Crystal	Space group	Case	Theory	Result
TaPd9Zn2	P4/mmm	neutral Zn vacancy, 48-atom cell	r2SCAN	density of states within about 0.4 eV of the Fermi level 0.721 states/eV per atom
Mg3Y3PtPd2	P31m	Sn_Mg, 1 in every 9 substituted	r2SCAN	density of states within about 0.4 eV of the Fermi level 0.643 states/eV per atom
C14 ZrV2	-	Mo_V (site 2 of 2), 1 in every 24 substituted	PBEsol	substitution energy -0.5 eV
Ga6N3P2As	C222	Si_P, 1 in every 4 substituted	PBEsol	calculated gap between filled and empty levels 0.000 eV